Simulation summary

When an In atom (with a share of the trapped electrons; neighbours O at 2.15, 2.26 and 2.31 Å; nearest metal Ga at 2.86 Å; 1.5 Å from the defect) at an O vacancy (charge 0; the missing O was bonded to 1 In and 2 Ga; nearest metals In at 1.5 Å, Ga at 1.9 Å, In at 3.2 Å, Ga at 3.2 Å and Ga at 3.4 Å) in amorphous indium gallium oxide with an atomic In:Ga ratio of 2:1 is calculated with r2SCAN (remark: a learned potential made the glass; includes a lasting rearrangement of the glass), the gain of s electrons in the atom's sphere (relative to the same atom without the defect) is 0.18.

We ran r2SCAN on a Ga atom (with a share of the trapped electrons; neighbours O at 1.85, 1.93 and 2.05 Å; nearest metal Zn at 2.54 Å; 1.77 Å from the defect) at an O vacancy holding one H (charge -1; as H on metal; the missing O was bonded to 2 Ga and 2 Zn; nearest metals Ga at 1.8 Å, Zn at 2.1 Å, Zn at 2.1 Å, Ga at 2.4 Å and Ga at 3.3 Å) in amorphous gallium zinc oxide with an atomic Ga:Zn ratio of 2:1 (remark: a learned potential made the glass; metals trap two of the electrons; includes a lasting rearrangement of the glass) and found that its gain of s electrons in the atom's sphere (relative to the same atom without the defect) is 0.12.

When an In atom (with a share of the trapped electrons; neighbours O at 2.14, 2.15, 2.20 and 2.34 Å; nearest metal Ga at 2.69 Å; 1.87 Å from the defect) at an O vacancy with one H 3.2 Å away (charge -1; as H on metal; the missing O was bonded to 1 In, 1 Ga and 2 Zn; the metals nearest to the vacant site are Ga at 1.5 Å, In at 1.9 Å, Zn at 2.2 Å, In at 3.0 Å and In at 3.6 Å) in amorphous In-Ga-Zn oxide (In:Ga:Zn = 2:1:2) is calculated with r2SCAN (remark: a learned potential made the glass; metals trap two of the electrons, and in HSE06 such forms are almost never as stable as charge +1), the gain of s electrons in the atom's sphere (relative to the same atom without the defect) is 0.10.

We ran r2SCAN on a Ga atom (with a share of the trapped electrons; neighbours O at 1.82, 1.90 and 2.01 Å; nearest metal Ga at 2.48 Å; 1.53 Å from the defect) at an O vacancy with one H 2.6 Å away (charge -1; as H on metal; the missing O was bonded to 4 Ga; the metals nearest to the vacant site are Ga at 1.5 Å, Ga at 1.8 Å, Ga at 2.3 Å, Ga at 2.3 Å and Ga at 3.3 Å) in amorphous Ga2O3 (a-Ga2O3) (remark: a learned potential made the glass; metals trap two of the electrons) and found that its gain of s electrons in the atom's sphere (relative to the same atom without the defect) is 0.11.

When a Zn atom (with a share of the trapped electrons; neighbours O at 2.03, 2.06 and 2.07 Å; nearest metal Ga at 2.56 Å; 1.42 Å from the defect) at an O vacancy (charge 0; the missing O was bonded to 1 Ga and 3 Zn; nearest metals Zn at 1.4 Å, Ga at 1.6 Å, Zn at 2.4 Å, Zn at 2.6 Å and Zn at 3.3 Å) in amorphous indium gallium zinc oxide with an atomic ratio of In:Ga:Zn = 1:3:6 is calculated with r2SCAN (remark: a learned potential made the glass; includes a lasting rearrangement of the glass), the gain of s electrons in the atom's sphere (relative to the same atom without the defect) is 0.06.

We ran r2SCAN on a Ga atom (with a share of the trapped electrons; neighbours O at 1.88, 1.90 and 1.91 Å; nearest metal Ga at 2.55 Å; 1.47 Å from the defect) at an O vacancy (charge 0; the missing O was bonded to 2 Ga and 1 Zn; nearest metals Ga at 1.5 Å, Ga at 1.5 Å, Zn at 2.1 Å, Zn at 3.0 Å and Zn at 3.4 Å) in amorphous gallium zinc oxide with an atomic Ga:Zn ratio of 1:5 (remark: a learned potential made the glass) and found that its gain of s electrons in the atom's sphere (relative to the same atom without the defect) is 0.08.

We ran r2SCAN on an In atom (with a share of the trapped electrons; neighbours O at 2.13, 2.17, 2.19 and 2.33 Å; nearest metal In at 2.98 Å; 3.35 Å from the defect) at interstitial H (charge -1; as a hydroxyl; nearest metals In at 2.4 Å, In at 2.5 Å, Zn at 2.6 Å, In at 2.7 Å and In at 2.8 Å) in amorphous In-Zn oxide (In:Zn = 2:1) (remark: a learned potential made the glass; it may ionize in a larger cell; metals trap two of the electrons, and in HSE06 such forms are almost never as stable as charge +1; includes a lasting rearrangement of the glass) and found that its gain of s electrons in the atom's sphere (relative to the same atom without the defect) is 0.10.

When a Zn atom (with a share of the trapped electrons; neighbours O at 1.95, 1.96 and 2.01 Å; nearest metal In at 2.65 Å; 2.09 Å from the defect) at an O vacancy (charge 0; the missing O was bonded to 2 In and 2 Zn; nearest metals In at 1.7 Å, Zn at 2.1 Å, Zn at 2.4 Å, In at 2.6 Å and Zn at 3.2 Å) in amorphous indium zinc oxide with an atomic In:Zn ratio of 1:2 is calculated with r2SCAN (remark: a learned potential made the glass; it may ionize in a larger cell), the gain of s electrons in the atom's sphere (relative to the same atom without the defect) is 0.05.

We ran r2SCAN on an In atom (with a share of the trapped electrons; neighbours O at 2.07, 2.22 and 2.28 Å; nearest metal Zn at 3.05 Å; 2.08 Å from the defect) at an O vacancy holding one H (charge -1; as H on metal; the missing O was bonded to 3 In and 1 Zn; nearest metals In at 2.1 Å, In at 2.1 Å, In at 2.4 Å, Zn at 2.4 Å and Zn at 3.0 Å) in amorphous InGaZnO4 (a-InGaZnO4) (remark: a learned potential made the glass; it may ionize in a larger cell; metals trap two of the electrons, and in HSE06 such forms are almost never as stable as charge +1) and found that its gain of s electrons in the atom's sphere (relative to the same atom without the defect) is 0.22.

We ran r2SCAN on a Zn atom (with a share of the trapped electrons; neighbours O at 2.01 and 2.05 Å; nearest metal Zn at 2.43 Å; 2.66 Å from the defect) at interstitial H (charge -1; as a hydroxyl; nearest metals Ga at 2.5 Å, Zn at 2.6 Å, Ga at 2.7 Å, Zn at 2.7 Å and Zn at 2.7 Å) in amorphous Ga-Zn oxide (Ga:Zn = 1:2) (remark: a learned potential made the glass; metals trap two of the electrons, and in HSE06 such forms are almost never as stable as charge +1) and found that its gain of s electrons in the atom's sphere (relative to the same atom without the defect) is 0.16.